Simulation summary

isolated In adatom at the A-type step (square microfacet) of Ni(111) by transition-state theory on RPBE (remark: the same calculation in r2SCAN+rVV10 missed its lab check on barriers; the prefactor is assumed, and may be tenfold off) -> interlayer mass-transport rate per path, exchange mechanism, downward, at 25 °C 2.0 s⁻¹, interlayer mass-transport rate per path, exchange mechanism, downward, at 100 °C 430 s⁻¹, interlayer mass-transport rate per path, exchange mechanism, downward, at 250 °C 190000 s⁻¹, interlayer mass-transport rate per path, exchange mechanism, downward, at 400 °C 5.6e+06 s⁻¹
a single Sn adatom at an A step (with a square microfacet) of Cu(111) by transition-state theory on PBEsol with r2SCAN+rVV10's prefactor (remark: the same calculation in r2SCAN+rVV10 missed its lab check on barriers; the prefactor is assumed, and may be tenfold off) -> interlayer mass-transport rate per path, exchange mechanism, downward, at 25 °C 1.5e+08 s⁻¹, interlayer mass-transport rate per path, exchange mechanism, downward, at 100 °C 9.4e+08 s⁻¹, interlayer mass-transport rate per path, exchange mechanism, downward, at 250 °C 7.3e+09 s⁻¹, interlayer mass-transport rate per path, exchange mechanism, downward, at 400 °C 2.3e+10 s⁻¹